Simulation summary

With GGA-PBE, we obtain for MgN2SrZn (P2/c, #13) (superlattice with 2/2 periodicity) an average distance between Mg and its 4 nearest neighbours of 2.172 Å and an average distance between Zn and its 4 nearest neighbours of 2.188 Å.
With GGA-PBE, we obtain for ordered Mg0.5Zn0.5S0.25Se0.5Te0.25 (Fmm2, #42) (superlattice with 1/1 periodicity) an average distance between Mg and its 4 nearest neighbours of 2.603 Å.
Calculations on MgSnSe2 (Pm) with GGA-PBEsol yield an average distance between Mg and its 4 nearest neighbours of 2.591 Å.
With r²SCAN, we obtain for ordered Mg0.5Cd0.5GeAs2 (P222_1, #17) (superlattice with 2/2 periodicity) an average distance between Mg and its 4 nearest neighbours of 2.614 Å.
With GGA-PBE, we obtain for ordered Mg0.25Cd0.25Zn0.5S0.75Te0.25 (Pmm2, #25) (superlattice with 3/3 periodicity) an average distance between Mg and its 4 nearest neighbours of 2.519 Å.